La2MnO4 (space group I4/mmm), at a pressure of 16 GPa; AM05+U; magnetic moment: 0.00 μB per atom
NbNi2Cu (space group P4/mmm), with the lattice vectors of NbIr2Cu; WC; magnetic moment: 0.42 μB per atom
Mg2CoO3 (space group P-3m1); r2SCAN meta-GGA; magnetic moment: 0.50 μB per atom
Mg2Co3Ga (space group R-3m), +2% biaxial strain in the (0001) plane; HSE06 hybrid DFT; magnetic moment: 0.97 μB per atom
MnScAlS2Se2 (space group P1); LDA+U; magnetic moment: 0.71 μB per atom
Ca3Fe2PbO9 (space group P-3m1), with the lattice vectors of Ba3Fe2PbO9; vdW-DF2; magnetic moment: 0.50 μB per atom
TiAuAg2 (space group I4/mmm), with the lattice vectors of ScAuAg2; HSE06 hybrid DFT; magnetic moment: 0.43 μB per atom
MgTaCo2 (space group P4/mmm), ε_biax = +0.8% in the (001) plane; r²SCAN+rVV10; magnetic moment: 0.32 μB per atom
TiVRu2Si4 (space group P4/mmm), with the lattice vectors of TiVNi2Si4; r2SCAN meta-GGA; magnetic moment: 0.14 μB per atom
InFeB2O6 (space group R-3), uniaxial strain ∥ [11-20]: -2%; TASK (remark: not the ground state); magnetic moment: 0.50 μB per atom
NaNiO2 (space group P2_1/c); PBEsol+SOC; magnetic moment: 0.25 μB per atom
TbGeBi (space group Cmcm); HSEsol; magnetic moment: 2.01 μB per atom
GdTaSbO (space group P4/nmm); PBEsol+SOC; magnetic moment: 1.73 μB per atom
Co2Ir2Ni (space group Cm); r²SCAN+rVV10; magnetic moment: 1.12 μB per atom
Pr2CuNi3B4 (space group C222); HISS; magnetic moment: 0.60 μB per atom
Ti2Au4Ni2B (space group I4/mmm); DFT (PBEsol); magnetic moment: 0.15 μB per atom